| compound | space group | system | functional | result |
|---|---|---|---|---|
| (100) InNi₂Ti₂ surface | P4₂/mnm | film 3.4 angstroms in thickness | PBEsol | surface energy γ 2.13 J/m^2 |
| MgZnO2 | P3m1 | (11-20) surface, 9.8 Å film | PBEsol | ⟨dNN⟩ 1.929 angstrom; separation of the film's two opposite outermost atomic planes 8.235 angstrom; minimum nearest-neighbour distance 1.870 angstrom |